Calculated properties

Crystal  Space group  Case  Method  Remark  Result  measured
ordered Mg0.2Cd0.8O  I-4, #82  -  PET-OMAD-S+D3(BJ) (machine-learned potential)  -  shear modulus (Hill average) 18.96 GPa; Young's modulus (Hill average) 53.84 GPa; elastic constant C11 130.6 GPa; elastic constant C12 97.53 GPa; elastic constant C13 105.7 GPa; elastic constant C33 125.4 GPa  -
CaAuAs  P-6m2, #187  -  r²SCAN  -  density of states within about 0.2 eV of the Fermi level 0.237 states/eV per atom; mean Fermi velocity 4.623 10⁵ m/s  -
RuAl2  Fddd, #70  -0.5% biaxial strain in the (100) plane  GGA-PBEsol  -  energy relative to the unstrained cell 0.875 meV/atom; mean in-plane stress, positive in tension -2.065 GPa  -
WMo3SSe7  P3m1, #156  -  HSE06+D3(BJ)  -  calculated band gap 1.07 eV  -
SbAsN6  R3, #146  +1.5% uniaxial strain along [11-20]  HSE  -  calculated smallest direct gap 1.908 eV  -
HfSeTe  P63mc, #186  -  HSE06+D3(BJ)  doubtful: the gap is so narrow that the bands may be crossed or inverted  calculated band gap 0.05 eV  -
Ba2Ca2Au4As3P  Cm, #8  at 2 GPa  GAM  -  volume 25.0 Å³ per atom  -
SrNi2Si  Pmmn  -  r²SCAN  -  energy of formation -0.51 eV per atom  -
VTe2  P-6m2, #187  +1% biaxial strain in the (0001) plane  SOGGA  -  largest spin moment on one atom 0.963 μB  -
Zr4PdAu  P4/mmm, #123  -  BEEF-vdW  -  volume 21.0 Å³ per atom  -
L21 MnFe2Si  -  +3.6% shear strain between [110] and [001]  r²SCAN  -  calculated band gap 0.00 eV  -
Cd2Zn5Te7  R3m  -  HSE  -  calculated band gap 1.81 eV  -
Ca3AlO  Pm-3m, #221  +0.5% uniaxial strain along [110]  HSE03  doubtful: the k-mesh, or the interpolation on it, may be too coarse  volume 22.7 Å³ per atom  -
InGa4P3Sb2  R3m, #160  -1.5% biaxial strain in the (0001) plane  r²SCAN  -  lattice constant a 4.054 Å; lattice constant c 50.87 Å; density 5.023 g/cm³; mean distance to the nearest neighbour 2.450 Å; shortest distance from Sb to its first shell of neighbours 2.555 Å; longest distance from Sb to its first shell of neighbours 2.652 Å  -
Ba3Y  Cmmm, #65  -  GGA-PBEsol  -  volume 47.5 Å³ per atom  -
Ga3AlN2P2  P3m1, #156  -  PET-OMat-S (machine-learned potential)  -  bulk modulus 98 GPa  -
Mo2C  P-3m1  -  r2SCAN+D3(BJ)-ATM  -  calculated band gap 0.00 eV  Mo2C (hexagonal, L'3 type, P63/mmc): band gap = 0 eV (a metal, no gap)
CoNiAg  I4mm  -  RPA@PBEsol  doubtful: it includes the strain energy of another functional's geometry  energy of formation 0.18 eV per atom  -
spinel Zn2SnO4  Fd-3m  -  r²SCAN  -  volume 11.5 Å³ per atom  -
ordered InSb0.75P0.25  Cm, #8  +2% uniaxial strain along [001]  GGA-PBEsol  -  energy relative to the unstrained cell 2.255 meV/atom; uniaxial stress, positive in tension 1.173 GPa  -
HfZr3V4Ge4  I4mm, #107  -  vdW-DF2  -  energy of formation -0.46 eV per atom  -
CuBiO2  C2/m, #12  -  GGA-PBEsol  doubtful  mean electronic relative permittivity 6.922; long-wavelength refractive index (mean over directions) 2.631  -
W2N  P63/mmc, #194  +1.6% biaxial strain in the (0001) plane  HSE  -  calculated band gap 0.00 eV  -
NbMoSeTe3  P3m1, #156  -3% biaxial strain in the (0001) plane  r2SCAN+rVV10  -  lowest optical phonon at the zone centre (negative if imaginary) 23.03 cm⁻¹  -